DFT results

wurtzite-structure GaN containing 6.25 at.% magnesium and 2.08 at.% molybdenum relative to total cations (stress-free, one quasi-random Ga44Mg3MoN48 cell) was studied in r2SCAN+rVV10, where its density (ρ) equals 5.904 g/cc, its effective polar phonon frequency normal to the c axis equals 537 1/cm and its effective polar phonon frequency along c equals 505 1/cm.